Computed values

α-quartz SiO2, Ge incorporated on the Si sublattice adjacent to N incorporated on the O sublattice, charge 0, spin 1/2, about C1 symmetry, nucleus: O with 2 Si at 1.61 Å, 3.13 Å from the atom with the most spin / DD-PBE0 on HSE06 geometries / isotropic ¹⁷O hyperfine constant A_iso: -1.08 MHz / uniaxial hyperfine constant b of the oxygen-17 nucleus (A∥ = a + 2b): -0.63 MHz / oxygen-17 quadrupole coupling constant (QCC): -5.60 MHz / Voronoi atomic spin population ρ: 0.002 electrons
monoclinic HfO2 (No. 14), W incorporated on the Hf sublattice, charge +1, spin 1/2, about C1 symmetry, nucleus: O with 1 W at 2.08 Å and 3 Hf at 2.19 to 2.31 Å, 2.08 Å from the atom with the most spin, mean of 2 alike / DD-PBE0 on HSE06 geometries / isotropic ¹⁷O hyperfine constant A_iso: 0.24 MHz / uniaxial hyperfine constant b of the oxygen-17 nucleus (A∥ = a + 2b): -5.75 MHz / oxygen-17 quadrupole coupling constant (QCC): -2.76 MHz / Voronoi atomic spin population ρ: 0.039 electrons